Simulation summary

Crystal; Case; Method; Result
the first intermediate in the aqueous cleavage of the Si-O bond of Si(OH)2-O in the ring Si(OH)2O(SiH2O)2 (a cluster model of strained SiO2) by H3PO4 with H3O⁺; "3 further explicit waters, etchant at 1 mol/L, its parts already together, associative path; at this point: adduct"; B3LYP-D4/C-PCM; distance between the central Si and the leaving O 1.669 Å
bixbyite indium oxide; interstitial F atom adjacent to Ga at the In position, charge 0, spin 1/2, on the In site with 6 O at a mean 2.18 Å, about C1 symmetry, nucleus: In with 6 O at 2.12 to 2.32 Å, 2.32 Å from the atom with the most spin; r2SCAN on HSE06 geometries; "quadrupolar coupling constant C_Q of ¹¹⁵In -128 MHz; Voronoi spin population of the atom -0.004 electrons"